Computed values

Compound  Space group  System  Theory  Result
B1 Ca1 N2 Na1  No. 119  -  GGA-PBEsol  effective mass of electrons 0.51 m_0
As1 O5 Ta1  No. 129  -2.4% uniaxial strain along [110]  optPBE-vdW  theoretical minimum direct band gap 3.612 eV